r2SCAN predicts that Heusler Co2HfSn (Fm-3m) has a bulk modulus of 171 GPa.
r2SCAN gives SrMgAg2Au4 (R-3m) a states at the Fermi level per eV per atom of its element (Sr 4d) of 0.55, a states at the Fermi level per eV per atom of its element (Ag 4d) of 0.046 and a states at the Fermi level per eV per atom of its element (Au 5d) of 0.049.
r2SCAN shifted to the HSE06 gap+SOC gives LiBiSnCl6 (P-31c) a refractive index at long wavelengths of 2.16, an electronic permittivity of 4.65, a refractive index at 589 nm of 2.33, a birefringence at long wavelengths of 0.013, a birefringence at 589 nm of 0.000 and an onset of direct absorption at 1 per μm of 2.39 eV.
r2SCAN predicts that BaRh2P2 (I4/mmm) has a plasma frequency of 4.22 eV, a rms Fermi velocity of 4.65 ×10⁵ m/s, a resistivity times mean free path of 13.7 ×10⁻¹⁶ Ω m², a lowest plasma frequency of 3.61 eV, a highest plasma frequency of 4.50 eV and a resistivity times mean free path along best axis of 12.2 ×10⁻¹⁶ Ω m².